RPBE on rescaled r2SCAN geometries gives the bound B–vacancy pair, with the vacancy on the Ti site, in titanium monocarbide (Fm-3m, no. 225) (4-fold C-coordinated B, matrix C moved away from the lattice positions) (remark: not checked against measurements; the lone vacancy reconstructs, with host C displaced off the lattice sites) a binding energy of interstitial B to the vacancy (positive if they attract, without zero-point energy) of 2.45 eV and a binding energy of interstitial B to the vacancy (positive if they attract, with zero-point energy from r2SCAN) of 2.47 eV.